Calculations on Au2Zn8In [C2/m] with DFT-r2SCAN yield a states at Fermi level with spin-orbit coupling of 0.24 per eV per atom.
Calculations on Co2RhIr2 [P-3m1] with DFT-r2SCAN yield a states at Fermi level with spin-orbit coupling of 0.97 per eV per atom and a cohesive energy with spin-orbit coupling of 5.44 eV/atom.
With DFT-r2SCAN, we obtain for ThRhH₄ [P2₁/m] a states at Fermi level with spin-orbit coupling of 0.20 per eV per atom.
Calculations on PdAuTe₄ [C2/m] with r2SCAN+rVV10 yield a states at Fermi level with spin-orbit coupling of 0.42 per eV per atom.
Calculations on YRhPt2 [P4/mmm] with DFT-r2SCAN yield a states at Fermi level with spin-orbit coupling of 0.91 per eV per atom and a cohesive energy with spin-orbit coupling of 5.77 eV/atom.
Calculations on Rb₄LiPa₃Te₈ [R3̄m] with r2SCAN+rVV10 yield a states at Fermi level with spin-orbit coupling of 0.57 per eV per atom.
With DFT-r2SCAN, we obtain for ZrTaAs [Pnma] a states at Fermi level with spin-orbit coupling of 0.42 per eV per atom.
Calculations on Sc2HfAg [P4/mmm] with DFT-r2SCAN yield a states at Fermi level with spin-orbit coupling of 0.89 per eV per atom.